Computed values

Rb₃TaTe₄ (space group I-43m) by r2SCAN => electron effective mass 0.84 m_0
AuCoMn₂Sb₂ (space group P-4m2) by PBEsol+SOC => calculated electronic band gap 0.00 eV
HfS₂Se₂Sn (space group P-3m1) by r2SCAN-L => electron effective mass 0.45 m_0
Al₅AsP₂Sb₂ (space group P1) by HSE06 => E_f -0.49 eV atom⁻¹
HgS₂Te₃Zn₄ (space group R3m) by WC (remark: doubtful: it includes the strain energy of another functional's geometry) => E_f -0.39 eV atom⁻¹
Sn3Ge6Si5 (space group R3m) by r2SCAN => calculated electronic band gap 0.00 eV
CoGa₂MgSr (space group P4/mmm) by r2SCAN => reflectivity R(λ = 589 nm) 49.14 %, index of refraction at 589 nm 4.227, extinction coefficient k at 589 nm 2.434, index of refraction at 193 nm 1.198, extinction coefficient k at 193 nm 1.963
Cr₄InTe₈ (space group F-43m), spins up-up-down-down by r2SCAN => electronic density of states near the Fermi level (within about 0.4 eV) 0.340 states/eV per atom, largest on-site spin moment 2.930 μ_B, ΔE relative to the FM-initialised state 87.77 meV per Cr atom
InSb₂Se (space group P-1) by LDA (remark: doubtful: it includes the strain energy of another functional's geometry) => E_f -0.14 eV atom⁻¹
massicot (lead(II) oxide), +1.6% uniaxial strain along [001], other dimensions held by r2SCAN+D3(BJ) => total energy per atom referenced to zero strain 1.360 meV/atom, uniaxial stress (+ tensile, − compressive) 1.684 GPa
SbSe₄Te (space group C2/c) by rev-vdW-DF2 => electronic density of states near the Fermi level (within about 0.4 eV) 0.374 states/eV per atom
Bi₂CdMgNaRb (space group Pmm2) by HSE06 => V/N 34.3 Å³/atom